Simulation summary

We ran r2SCAN+U on UPbK₂Br₈ in P2/m, monoclinic and found that its E_hull is 64 meV per atom and its calculated density is 4.05 g cm⁻³.

We ran r²SCAN on ordered Zr₀.₅Ti₀.₅Nb₂ in P2/m, monoclinic and found that its elastic stiffness C11 is 189 GPa, its elastic stiffness C12 is 122 GPa, its elastic stiffness C13 is 109 GPa, its elastic stiffness C22 is 179 GPa, its elastic stiffness C23 is 107 GPa and its elastic stiffness C33 is 194 GPa.

We ran r²SCAN on platinum monoboride (PtB) in R-3m, rhombohedral and found that its R(450 nm) is 42 %, its R(550 nm) is 45 %, its R(633 nm) is 48 % and its R(650 nm) is 48 %.

When beta-magnesium molybdate in C2/m, monoclinic is calculated with r²SCAN, the bulk-to-shear modulus ratio is 2.73, the longitudinal sound velocity vL is 6.05 km/s, the transverse elastic wave velocity vt is 3.00 km/s, the Debye-averaged speed of sound is 3.37 km/s, the TD is 422 K and the amorphous limit of the lattice thermal conductivity is 1.2 W m⁻¹ K⁻¹.

We ran r²SCAN on CeLaSi₃ in Cmcm, orthorhombic and found that its density of states at the Fermi level is 0.53 per eV per atom.

When BaIrIn2 in Cmcm is calculated with r²SCAN, the energy width ΔE of the hyperbolic window is 0.00 eV and the mean imaginary dielectric constant ε₂ due to interband transitions at wavelengths of 800 to 2500 nm is 30.

We ran r²SCAN on HfTiAs in Pnma and found that its abs(CQ) for Ti is 10.3 MHz, its highest pure quadrupole resonance frequency of titanium is 2.13 MHz, its principal component of the electric field gradient at the arsenic site is 5.81 ×10²¹ V/m², its ηQ(As) is 0.11, its abs(CQ) for As is 43.7 MHz and its highest pure quadrupole resonance frequency of arsenic is 21.9 MHz.

When Tl2WOCl5 in I4mm is calculated with r2SCAN+U+rVV10, the average electron effective mass is 3.30 m_e.